DFT results

[r2SCAN+rVV10] C13H8CuN7S (space group P21/m, no. 11): mean atoms-in-molecules (AIM) charge on Cu = 0.79 e, mean atoms-in-molecules (AIM) charge on C = 0.36 e, mean atoms-in-molecules (AIM) charge on N = -0.91 e, mean atoms-in-molecules (AIM) charge on H = 0.10 e, mean atoms-in-molecules (AIM) charge on S = 0.14 e
[r2SCAN meta-GGA] Ca6Co(CN2)2N3 (space group P21212, no. 18): occupation n_3d per Co atom = 7.6, barycentre of the filled part of the Co 3d band referenced to the valence band edge Ev = -1.85 eV, occupation n_2p per C atom = 2.0, barycentre of the filled part of the C 2p band referenced to the valence band edge Ev = -7.40 eV, occupation n_2p per N atom = 4.4, barycentre of the filled part of the N 2p band referenced to the valence band edge Ev = -3.80 eV
[r2SCAN meta-GGA] CaSnF6 (space group Fm-3m, no. 225): shear elastic modulus = 24.7 GPa, modulus of elasticity in tension = 65.3 GPa, Poisson's ratio = 0.32, density = 3.03 g/cm³, bulk modulus (K) = 61.7 GPa, universal anisotropic index = 8.0
[r2SCAN meta-GGA] Zr3Al (space group Pm-3n, no. 223): interband ε2 at 3 eV = 12, interband ε2 at 5 eV = 7.0
[r2SCAN meta-GGA] BaAsTeO6 (space group P312, no. 149): As quadrupolar coupling magnitude = 3.32 MHz, highest As NQR frequency = 1.66 MHz, electric field gradient Vzz at Te = 2.30 ×10²¹ V/m², EFG asymmetry parameter η at the Te site = 0.00, electric field gradient Vzz at O = 10.9 ×10²¹ V/m², EFG asymmetry parameter η at the O site = 0.74
[r2SCAN meta-GGA] MgAg2 (space group Cmcm, no. 63): hyperbolic bandwidth = 0.00 eV, mean imaginary dielectric constant ε₂ due to interband transitions at wavelengths of 800 to 2500 nm = 30
[r2SCAN meta-GGA] SrScIn2 (space group P4/mmm, no. 123): mean atoms-in-molecules (AIM) charge on Sr = 1.25 e, mean atoms-in-molecules (AIM) charge on Sc = 1.37 e, mean atoms-in-molecules (AIM) charge on In = -1.31 e
[r2SCAN+rVV10] Ba2NiIr (space group R3m): R at λ = 450 nm = 44 %, R at λ = 550 nm = 41 %, R at λ = 633 nm = 45 %, R at λ = 650 nm = 45 %
[r2SCAN+U+rVV10] Rb2CuVCl6 (space group P-3m1, no. 164): ΔHf = -1.67 eV per atom
[r2SCAN+U] synchysite-(Ce) (CaCe(CO3)2F): valence band edge splitting ΔEv between spin channels = 2.09 eV, energy separation between the spin-up and spin-down conduction band minima = 0.85 eV
[r2SCAN meta-GGA] BaY2Si2S8 (space group Cc): Pugh ratio (K/G) = 3.05, speed of longitudinal sound waves = 4.36 km s⁻¹, transverse sound velocity = 2.08 km s⁻¹, average elastic wave velocity vm = 2.34 km s⁻¹, Debye temperature = 242 K, minimal lattice thermal conductivity (k_min) = 0.57 W/m·K
[r2SCAN meta-GGA] Ag2RhGa (space group P4/mmm, no. 123): plasma frequency = 4.58 eV, √⟨v_F²⟩ = 7.77 ×10⁵ m/s, λ × ρ0 = 19.3 ×10⁻¹⁶ Ω m², smallest principal plasma frequency = 3.08 eV, largest principal plasma frequency = 5.17 eV, resistivity scaling figure of merit ρλ for the best axis = 15.9 ×10⁻¹⁶ Ω m²